With HSE06 hybrid DFT, we obtain for Nb2La2CaBa3O12 (Pm) a calculated band-gap energy of 4.72 eV.
Calculations on Ni6Fe5Mn (100) (C2/m) (thickness t = 18.2 Å) with DFT (PBEsol) yield a work function of 5.06 eV.
Calculations on a 2D slab of PtSnHfS6 (P312) (1-layer slab) with r2SCAN+rVV10 yield an E_vac − E_CBM of 4.93 eV.
Calculations on Al14CdCaSr4 (I-42m) with vdW-DF yield a calculated band-gap energy of 0.00 eV.